Calculated properties

Al₂YLaO₆ (space group I4̄2m), -1.5% uniaxial strain along [001]
functional: PBEsol
electron effective mass: 0.63 m0